Q: What does RPBE + defect scattering theory give for Al3Pt2 in P-3m1 (remark: not checked against measurements; spin-orbit coupling would change it)?
A: The ρ0 per at.% of excess Pt, dilute limit, excess accommodated by Pt interstitials is 26.0 micro-ohm cm.

Task: estimate the PBEsol + defect scattering theory result for Al2Pt in Fm-3m (remark: not checked against measurements; spin-orbit coupling would change it).
Answer: ρ0 per at.% of excess Pt, dilute limit, excess accommodated by Pt interstitials 6.36 micro-ohm cm